monoclinic hafnium oxide, iridium interstitial (Ir_i), net spin 1 μB at charge +2 and 0 μB at charge +1; DD-r2SCAN; mass-weighted displacement ΔQ between the charge states (+2/+1): 2.54 amu^½ Å; largest displacement of an atom between the charge states (+2/+1): 0.16 Å